First-principles data

formula	symmetry	system	method	remark	result
zircon-type thulium orthovanadate	-	conduction electrons	HSE06	-	max. power factor/τ (T = 300 K) 4.4 ×10¹⁰ W/(m K² s); max. power factor/τ (T = 600 K) 12 ×10¹⁰ W/(m K² s); max. power factor/τ (T = 900 K) 20 ×10¹⁰ W/(m K² s)
CuAlTeS	I2₁2₁2₁, no. 24	p-type transport	HSE06 + SOC	-	max. power factor/τ (T = 300 K) 34 ×10¹⁰ W/(m K² s); max. power factor/τ (T = 600 K) 69 ×10¹⁰ W/(m K² s); max. power factor/τ (T = 900 K) 90 ×10¹⁰ W/(m K² s)
LaScMoO6	P312	electrons	r²SCAN + SOC	-	max. power factor/τ (T = 300 K) 7.5 ×10¹⁰ W/(m K² s); max. power factor/τ (T = 600 K) 14 ×10¹⁰ W/(m K² s); max. power factor/τ (T = 900 K) 15 ×10¹⁰ W/(m K² s)
LiCaSb	Pnma, no. 62	p-type transport	r²SCAN + SOC	The undoped crystal's own electrons and holes change the coefficient by 10 μV/K or more up to 10¹⁸ per cm³ at 900 K, and the second set's often at heavier doping and lower temperature too. Those values hang on the gap, and on giving electrons and holes the same relaxation time. r2SCAN usually makes a gap too narrow. HSE06 gives these bands a gap of 1.06 eV	highest power factor normalised by the relaxation time at 300 K with a Seebeck coefficient of magnitude no less than 100 microvolts per K 2.4 ×10¹⁰ W/(m K² s)
Sr₅As₄	Cmce, no. 64	conduction electrons	HSE06 + SOC	-	max. power factor/τ (T = 300 K) 31 ×10¹⁰ W/(m K² s); max. power factor/τ (T = 600 K) 52 ×10¹⁰ W/(m K² s); max. power factor/τ (T = 900 K) 62 ×10¹⁰ W/(m K² s)
tripotassium arsenide	P6₃/mmc, no. 194	p-type transport	HSE06 + SOC	The holes are so heavy that they may hop rather than move in bands, which the calculation assumes	max. power factor/τ (T = 300 K) 27 ×10¹⁰ W/(m K² s); max. power factor/τ (T = 600 K) 27 ×10¹⁰ W/(m K² s); max. power factor/τ (T = 900 K) 26 ×10¹⁰ W/(m K² s)
rock-salt lanthanum monophosphide	-	conduction electrons	r²SCAN + SOC	The undoped crystal's own electrons and holes change the coefficient by 10 μV/K or more up to 10¹⁹ per cm³ at 300 K, up to 10¹⁹ at 600 K and up to 10²⁰ at 900 K, and the second set's often at heavier doping and lower temperature too. Those values hang on the gap, and on giving electrons and holes the same relaxation time. r2SCAN usually makes a gap too narrow. HSE06 gives these bands a gap of 0.07 eV	max. power factor/τ (T = 300 K) 7.9 ×10¹⁰ W/(m K² s); max. power factor/τ (T = 600 K) 21 ×10¹⁰ W/(m K² s); max. power factor/τ (T = 900 K) 37 ×10¹⁰ W/(m K² s)
potassium aurate(III)	Pmmm, no. 47	conduction electrons	r²SCAN + SOC	-	max. power factor/τ (T = 300 K) 11 ×10¹⁰ W/(m K² s); max. power factor/τ (T = 600 K) 34 ×10¹⁰ W/(m K² s); max. power factor/τ (T = 900 K) 57 ×10¹⁰ W/(m K² s)
Ge₄Se₃S	Pmn2₁, no. 31	p-type transport	HSE06 + SOC	-	max. power factor/τ (T = 300 K) 17 ×10¹⁰ W/(m K² s); max. power factor/τ (T = 600 K) 54 ×10¹⁰ W/(m K² s); max. power factor/τ (T = 900 K) 94 ×10¹⁰ W/(m K² s)
BaSr₂Bi₂	P3̄m1, no. 164	p-type transport	r²SCAN + SOC	The undoped crystal's own electrons and holes change the coefficient by 10 μV/K or more up to 10¹⁸ per cm³ at 900 K, and the second set's often at heavier doping and lower temperature too. Those values hang on the gap, and on giving electrons and holes the same relaxation time. r2SCAN usually makes a gap too narrow. HSE06 gives these bands a gap of 1.01 eV	highest power factor normalised by the relaxation time at 300 K with a Seebeck coefficient of magnitude no less than 100 microvolts per K 5.4 ×10¹⁰ W/(m K² s)
Rb2GeSi3O9	P63/m	holes	HSE06 + SOC	-	max. power factor/τ (T = 300 K) 13 ×10¹⁰ W/(m K² s); max. power factor/τ (T = 600 K) 23 ×10¹⁰ W/(m K² s); max. power factor/τ (T = 900 K) 27 ×10¹⁰ W/(m K² s)
HfCoP	Pnma, no. 62	conduction electrons	r²SCAN + SOC	The undoped crystal's own electrons and holes change the coefficient by 10 μV/K or more up to 10²⁰ per cm³ at 300 K, up to 10²¹ at 600 K and up to 10²¹ at 900 K, and the second set's often at heavier doping and lower temperature too. Those values hang on the overlap, and on giving electrons and holes the same relaxation time. r2SCAN can close a real gap. HSE06 gives these bands no gap	max. power factor/τ (T = 300 K) 4.3 ×10¹⁰ W/(m K² s); max. power factor/τ (T = 600 K) 14 ×10¹⁰ W/(m K² s); max. power factor/τ (T = 900 K) 18 ×10¹⁰ W/(m K² s)
hexagonal elpasolite Cs₂NaAlF₆	-	p-type transport	r²SCAN + SOC	The holes are so heavy that they may hop rather than move in bands, which the calculation assumes	max. power factor/τ (T = 300 K) 1.7 ×10¹⁰ W/(m K² s); max. power factor/τ (T = 600 K) 2.6 ×10¹⁰ W/(m K² s); max. power factor/τ (T = 900 K) 3.1 ×10¹⁰ W/(m K² s)
BaCu2SiS4	I222	electrons	r²SCAN + SOC	-	max. power factor/τ (T = 300 K) 3.6 ×10¹⁰ W/(m K² s); max. power factor/τ (T = 600 K) 12 ×10¹⁰ W/(m K² s); max. power factor/τ (T = 900 K) 23 ×10¹⁰ W/(m K² s)
ReP3	Pnma	holes	HSE06 + SOC	-	max. power factor/τ (T = 300 K) 3.1 ×10¹⁰ W/(m K² s); max. power factor/τ (T = 600 K) 11 ×10¹⁰ W/(m K² s); max. power factor/τ (T = 900 K) 21 ×10¹⁰ W/(m K² s)
YCuMgTe₃	P2₁/m, no. 11	p-type transport	r²SCAN + SOC	The undoped crystal's own electrons and holes change the coefficient by 10 μV/K or more up to 10¹⁸ per cm³ at 600 K and up to 10¹⁹ at 900 K, and the second set's often at heavier doping and lower temperature too. Those values hang on the gap, and on giving electrons and holes the same relaxation time. r2SCAN usually makes a gap too narrow. HSE06 gives these bands a gap of 0.88 eV	max. power factor/τ (T = 300 K) 5.7 ×10¹⁰ W/(m K² s); max. power factor/τ (T = 600 K) 14 ×10¹⁰ W/(m K² s); max. power factor/τ (T = 900 K) 20 ×10¹⁰ W/(m K² s)
NH4Ga(NH3)F4	C2/m	electrons	HSE06 + SOC	-	max. power factor/τ (T = 300 K) 3.0 ×10¹⁰ W/(m K² s); max. power factor/τ (T = 600 K) 8.3 ×10¹⁰ W/(m K² s); max. power factor/τ (T = 900 K) 15 ×10¹⁰ W/(m K² s)
sodium antimony hexafluoride	Fm3̄m, no. 225	conduction electrons	r²SCAN + SOC	-	max. power factor/τ (T = 300 K) 3.8 ×10¹⁰ W/(m K² s); max. power factor/τ (T = 600 K) 10 ×10¹⁰ W/(m K² s); max. power factor/τ (T = 900 K) 17 ×10¹⁰ W/(m K² s)
AgCuCdSiS₄	I4̄, no. 82	p-type transport	r²SCAN + SOC	The undoped crystal's own electrons and holes change the coefficient by 10 μV/K or more up to 10¹⁸ per cm³ at 900 K, and the second set's often at heavier doping and lower temperature too. Those values hang on the gap, and on giving electrons and holes the same relaxation time. r2SCAN usually makes a gap too narrow. HSE06 gives these bands a gap of 2.10 eV	max. power factor/τ (T = 300 K) 22 ×10¹⁰ W/(m K² s); max. power factor/τ (T = 600 K) 44 ×10¹⁰ W/(m K² s); max. power factor/τ (T = 900 K) 51 ×10¹⁰ W/(m K² s)
defect chalcopyrite cadmium selenogallate	-	p-type transport	HSE06 + SOC	-	highest power factor normalised by the relaxation time at 300 K with a Seebeck coefficient of magnitude no less than 100 microvolts per K 9.6 ×10¹⁰ W/(m K² s)
Ba₂ZrS₄	I4/mmm, no. 139	p-type transport	HSE06 + SOC	-	max. power factor/τ (T = 300 K) 16 ×10¹⁰ W/(m K² s); max. power factor/τ (T = 600 K) 36 ×10¹⁰ W/(m K² s); max. power factor/τ (T = 900 K) 50 ×10¹⁰ W/(m K² s)
Mg₆SeS₅	C2/m, no. 12	p-type transport	r²SCAN + SOC	-	highest power factor normalised by the relaxation time at 300 K with a Seebeck coefficient of magnitude no less than 100 microvolts per K 17 ×10¹⁰ W/(m K² s)
6H-zinc monoselenide	-	conduction electrons	r²SCAN + SOC	-	max. power factor/τ (T = 300 K) 1.4 ×10¹⁰ W/(m K² s); max. power factor/τ (T = 600 K) 3.9 ×10¹⁰ W/(m K² s); max. power factor/τ (T = 900 K) 7.4 ×10¹⁰ W/(m K² s)
AgScTe2	P-3m1	electrons	r²SCAN + SOC	The undoped crystal's own electrons and holes change the coefficient by 10 μV/K or more up to 10¹⁸ per cm³ at 300 K, up to 10²⁰ at 600 K and up to 10²⁰ at 900 K, and the second set's often at heavier doping and lower temperature too. Those values, of which some even have their sign reversed, hang on the gap, and on giving electrons and holes the same relaxation time. r2SCAN usually makes a gap too narrow. HSE06 gives these bands a gap of 0.52 eV	highest power factor normalised by the relaxation time at 300 K with a Seebeck coefficient of magnitude no less than 100 microvolts per K 13 ×10¹⁰ W/(m K² s)
CaAlO(BO₃)	Ccc2, no. 37	conduction electrons	HSE06 + SOC	-	max. power factor/τ (T = 300 K) 3.0 ×10¹⁰ W/(m K² s); max. power factor/τ (T = 600 K) 8.4 ×10¹⁰ W/(m K² s); max. power factor/τ (T = 900 K) 15 ×10¹⁰ W/(m K² s)
Sr₂CaSnSe₄	P2/m, no. 10	conduction electrons	HSE06 + SOC	-	highest power factor normalised by the relaxation time at 300 K with a Seebeck coefficient of magnitude no less than 100 microvolts per K 14 ×10¹⁰ W/(m K² s)
KSrNb₂O₆F	Immm, no. 71	conduction electrons	HSE06 + SOC	-	max. power factor/τ (T = 300 K) 9.8 ×10¹⁰ W/(m K² s); max. power factor/τ (T = 600 K) 20 ×10¹⁰ W/(m K² s); max. power factor/τ (T = 900 K) 29 ×10¹⁰ W/(m K² s)
DyAgTe₂	P4̄2₁m, no. 113	p-type transport	r²SCAN + SOC	The undoped crystal's own electrons and holes change the coefficient by 10 μV/K or more up to 10¹⁸ per cm³ at 900 K, and the second set's often at heavier doping and lower temperature too. Those values hang on the gap, and on giving electrons and holes the same relaxation time. r2SCAN usually makes a gap too narrow. In the DFT code and without spin-orbit coupling, HSE06 gives these bands a gap of 1.42 eV	highest power factor normalised by the relaxation time at 300 K with a Seebeck coefficient of magnitude no less than 100 microvolts per K 5.9 ×10¹⁰ W/(m K² s); highest power factor normalised by the relaxation time at 600 K with a Seebeck coefficient of magnitude no less than 100 microvolts per K 21 ×10¹⁰ W/(m K² s)
cadmium hexacyanoosmate(II)	P3̄1m, no. 162	conduction electrons	r²SCAN + SOC	-	highest power factor normalised by the relaxation time at 300 K with a Seebeck coefficient of magnitude no less than 100 microvolts per K 3.4 ×10¹⁰ W/(m K² s)
potassium tetrafluoroargentate	I4/mcm, no. 140	p-type transport	HSE06 + SOC	-	max. power factor/τ (T = 300 K) 13 ×10¹⁰ W/(m K² s); max. power factor/τ (T = 600 K) 20 ×10¹⁰ W/(m K² s); max. power factor/τ (T = 900 K) 19 ×10¹⁰ W/(m K² s)
Si3As4	P-43m	electrons	HSE06 + SOC	-	highest power factor normalised by the relaxation time at 900 K with a Seebeck coefficient of magnitude no less than 100 microvolts per K 38 ×10¹⁰ W/(m K² s)
TeSe₃O	P1, no. 1	conduction electrons	HSE06 + SOC	-	max. power factor/τ (T = 300 K) 9.2 ×10¹⁰ W/(m K² s); max. power factor/τ (T = 600 K) 19 ×10¹⁰ W/(m K² s); max. power factor/τ (T = 900 K) 23 ×10¹⁰ W/(m K² s)